When O on N's site next to O on N's site in wurtzite AlN (space group P63mc) (charge +1, spin 1/2, about Cs symmetry, nucleus: Al with 2 N at 1.88 to 1.91 Å and 2 O at 1.99 to 2.00 Å, with the most spin) is calculated with DD-PBE0 on HSE06 geometries (remark: this charge is never the stable one), the quadrupole coupling eQVzz/h of ²⁷Al is 13.2 MHz and the net spin on the atom (in its Voronoi cell) is 0.263 electrons.
When the Na_Al defect in α-Al2O3 (space group R-3c) (charge 0, spin 1, about C1 symmetry, nucleus: Al with 6 O at 1.78 to 2.03 Å, 1.96 Å from the atom with the most spin, mean of 2 alike) is calculated with hybrid DFT (HSE06), the quadrupole coupling eQVzz/h of ²⁷Al is 4.70 MHz, the field-gradient asymmetry η is 0.86, the net spin on the atom (in its Voronoi cell) is -0.007 electrons, the net s spin on the atom (in its PAW sphere) is -0.002 electrons, the net p spin on the atom (in its PAW sphere) is -0.003 electrons and the net d spin on the atom (in its PAW sphere) is -0.002 electrons.